Calculated properties

| Crystal | System | Method | Remark | Result |
|---|---|---|---|---|
| Mo at the Ru(0001)/N-terminated WC-type TaN(0001) coincidence interface | preferred site, area per solute 1.01 nm², surface cell ratio 16:13, relative rotation 13.9°, residual TaN strain 2.2% / 2.2% | DFT-r2SCAN | an idealized interface, with no sites tried inside the TaN | distance from the Mo solute to the nearest N atom 2.07 Å; distance from the Mo solute to the nearest Ru atom 2.62 Å; Mo solute charge from Bader analysis 1.20 e; site volume of the Mo solute from Voronoi tessellation 12.5 Å3 |
| bare (110) face of GaP | reaction AsH2C(CH3)3(g) → AsHC(CH3)3* + H* (dissociative adsorption; AsHC(CH3)3 goes to the Ga atom and H to the P atom) at two bonded surface atoms (bare Ga and bare P), simulation box cross-sectional area: 1.25 nm2 | RPBE//r2SCAN+rVV10 | r2SCAN+rVV10 missed its lab check on barriers | energy barrier relative to the adsorbed reactants 1.00 eV; ΔE‡ relative to separated reactants 0.88 eV; reverse barrier 1.06 eV |